Computed values

Cr3Si (Pm-3n), Sn_Si, 1 out of 8 by HLE17 => density of states within about 0.4 eV of the Fermi level 0.811 states/eV per atom
YZrN2 (R-3m), Hf substituting for Zr, 1 in 7 by r²SCAN+SOC => density of states within about 0.4 eV of the Fermi level 0.215 states/eV per atom
YNi3Zn2 (Cmmm) by PBEsol => density of states within about 0.4 eV of the Fermi level 0.615 states/eV per atom
FeCuAl(100) surface (P4/nmm), film thickness 4.4 Å by HSE06 => density of states within about 0.2 eV of the Fermi level 0.425 states/eV per atom, spin polarisation near the Fermi level -50.74 %, largest spin moment on one atom 3.198 μB
Ba4GeP (Fddd), Ga_Ge, 1 out of 4 by HSE06 => density of states within about 0.4 eV of the Fermi level 0.485 states/eV per atom
Sr3Mg2Au3Sn (Amm2) by r²SCAN => lattice constant a 4.327 Å, lattice constant b 13.73 Å, lattice constant c 8.007 Å, density 7.129 g/cm³, mean distance to the nearest neighbour 2.997 Å, shortest distance between two atoms 2.807 Å
WMo3S2Se6 (P-6m2) by HSE12s => theoretical widest gap near the Fermi level 0.833 eV, theoretical gap between filled and empty levels 0.833 eV
Cu4Ga3AlO8 (P-3m1) by optPBE-vdW => formation energy -1.7 eV/atom
Co3Si (P6_3/mmc), Cd_Co, 1 out of 18 by r²SCAN => density of states within about 0.4 eV of the Fermi level 1.096 states/eV per atom
ordered FeGa0.25Al0.75 (Pmmm) by r²SCAN (remark: doubtful: it includes the strain energy of another functional's geometry) => formation energy -0.1 eV/atom
SrMn2F6(010) surface (C2/m), film thickness 8.1 Å by r²SCAN+rVV10 (remark: not the ground state) => magnetic moment 1.1 μB/atom
MnIr7 (I4/mmm), V_Ir (q = 0) (site 3 of 3), supercell of 32 atoms, under iridium-rich conditions by r²SCAN+rVV10 (remark: doubtful: it includes the strain energy of another functional's geometry) => formation energy 2.1 eV
IrRhZnIn (P-43m) by BEEF-vdW (remark: doubtful) => density of states within about 0.4 eV of the Fermi level 0.393 states/eV per atom
CoPt3Cu2(110) surface (Pmm2), film thickness 4.3 Å by PBEsol => work function 5.4 eV
In4Al4P6SbAs (Cm) by r²SCAN => formation energy -0.4 eV/atom
cubic CdSe (F-43m), Pb_Cd, 1 out of 16 by HSE06 => theoretical widest gap near the Fermi level 1.258 eV, theoretical gap between filled and empty levels 1.258 eV [lab value: undoped CdSe (zincblende, F-43m): band gap = 1.7 eV (300 K)]
Cd2HgZnS4 (I-4), S_i (q = 0), pure-element reservoirs, 32-atom supercell by r²SCAN+D4 => formation energy 1.5 eV
4H-SiC, Mn_Si (site 2 of 2), 1 out of 16 by r²SCAN+SOC => net spin moment of the cell 3 μB, largest spin moment on one atom 3.053 μB, largest orbital moment on one atom, in size 0.003 μB
La6AgIn5, (010) film, approximately 8 Å thick, {110} in cubic notation, with gallium replacing the outermost indium by r²SCAN => density of states within about 0.2 eV of the Fermi level 0.934 states/eV per atom
YNi6Ge6(10-11) surface (P6/mmm), film thickness 11.5 Å by HISS => density of states within about 0.2 eV of the Fermi level 0.322 states/eV per atom
IrPt6Pd (P4/mmm), V_Ir (q = 0), 32 atoms per supercell by optB88-vdW => density of states within about 0.4 eV of the Fermi level 1.450 states/eV per atom
chalcopyrite CuBSe2(110) surface (I-42d), film thickness 3.7 Å by HSE06 => surface energy 0.2 J/m2
V3Cr(110) surface (P4/mmm), film thickness 4.1 Å by r²SCAN => surface energy 2.9 J/m2
BaSe3 (Cmcm), I_Se (5-fold site), 1 out of 24 by PBEsol => substitution energy -0.6 eV
Mg3Zn18S9PTe11 (Cm) by r²SCAN => lattice constant a 17.99 Å, lattice constant b 12.20 Å, lattice constant c 10.11 Å
CdInSbS(11-20) surface (R3m), film thickness 6.6 Å by PBEsol => surface energy 0.4 J/m2
PdNi2Ge2Si (P4mm), V_Pd (q = 0), pure-element reservoirs, 24-atom supercell by PET-OMat-S (machine-learned potential) => formation energy 1.3 eV
HfZr2ZnP (Cmc2_1) by PBEsol => density of states within about 0.4 eV of the Fermi level 0.722 states/eV per atom, energy of mixing from Zr3ZnP and Hf3ZnP in the Cmcm structure -1.220 meV/atom
Rb2NbCl6 (Fm-3m), I_Cl, 1 out of 24 by r²SCAN+D3(BJ)-ATM => substitution energy 1.2 eV
CuAg3Al4O8 (R-3m) by PBEsol+U (remark: doubtful: it includes the strain energy of another functional's geometry) => energy of mixing from CuAlO2 and AgAlO2 in the R-3m structure 11.41 meV/atom
CuSO4 (P2_1/m), sheet, 3 layers thick by rVV10 (remark: not the ground state) => cleavage energy 0.3 J/m2
Zr4GaC3 (P6_3/mmc), V_C (q = 0) (site 1 of 2), 48 atoms per supercell by PBEsol => density of states within about 0.4 eV of the Fermi level 0.298 states/eV per atom